Simulation summary

According to rev-vdW-DF2, one H atom filling a single Co vacancy 4.3 Å beneath the Co/Si-terminated (100) facet of CoSi (H sits at the side of the vacancy, whose formation is included) has a height of H above the clean surface's top atoms of -3.51 Å, a displacement of H from the lattice site of 1.36 Å, a distance from H to the nearest Co of 1.62 Å, a Bader charge of H of -0.18 e and a largest displacement of a host atom of 0.10 Å.

At the rev-vdW-DF2 level, H-doped W(100) (one substitutional H in the topmost layer) (H sits at the side of the vacancy, whose formation is included) (remark: metastable, as the impurity lies lower away from the site) shows a height of H above the clean surface's top atoms of -0.14 Å, a displacement of H from the lattice site of 1.19 Å, a distance from H to the nearest W of 1.90 Å, a Bader charge of H of -0.39 e and a largest displacement of a host atom of 0.31 Å.

According to rev-vdW-DF2, H_Mo in MoSi2(110) (tetragonal, Mo/Si termination, site depth 2.3 Å) (H sits at the side of the vacancy, whose formation is included) has a height of H above the clean surface's top atoms of -1.38 Å, a displacement of H from the lattice site of 1.42 Å, a distance from H to the nearest Mo of 1.75 Å, a distance from H to the nearest Si of 1.89 Å, a Bader charge of H of -0.33 e and a largest displacement of a host atom of 0.17 Å.

At the rev-vdW-DF2 level, H_ad on Al3Ti(110) (Al termination) (the most weakly bound atom of an adsorbed layer of 10.0 H atoms/nm² (7 per cell), with the others left on the surface, most stable site) shows a height of H above the clean surface's top atoms of 0.09 Å, a distance from H to the nearest Al of 1.80 Å, a distance from H to the nearest Ti of 1.90 Å, a distance from H to the nearest other H of the layer of 2.61 Å and a Bader charge of H of -0.79 e.

At the rev-vdW-DF2 level, Si/Ti-terminated C54-TiSi2(131) slab with H in a subsurface interstitial position (axes a < b < c, the most weakly bound atom of an adsorbed layer of 9.5 H atoms/nm² (7 per cell), with the others left on the surface, most stable site 2.15 to 4.3 Å deep) shows a height of H above the clean surface's top atoms of -3.57 Å, a distance from H to the nearest Si of 1.80 Å, a distance from H to the nearest Ti of 1.83 Å, a distance from H to the nearest other H of the layer of 4.85 Å and a Bader charge of H of -0.58 e.